First-principles data

Compound & Symmetry & Case & Functional & Largest spin moment on one atom [μB] \\
\hline
YSc2N3 & C2/m & neutral Sc vacancy (site 1 of 2), 24-atom cell & mBJ & 0.515 \\
WCrO$_4$ & P-42$_1$m & - & r²SCAN & 2.150 \\